Crystal; Space group; Functional; Result
PdNb₃; Cmmm; r²SCAN; "Nb 4d orbital occupancy per atom 4.2; DOS-weighted average of E − EF over occupied Nb 4d states -1.81 eV; Pd 4d orbital occupancy per atom 9.2; DOS-weighted average of E − EF over occupied Pd 4d states -3.44 eV"
Ca2Ir2Zn3Ga; Cm; r²SCAN; "Ir 5d orbital occupancy per atom 8.6; DOS-weighted average of E − EF over occupied Ir 5d states -2.38 eV; Zn 3d orbital occupancy per atom 10; DOS-weighted average of E − EF over occupied Zn 3d states -7.24 eV; Ga 4s orbital occupancy per atom 1.5; DOS-weighted average of E − EF over occupied Ga 4s states -6.60 eV"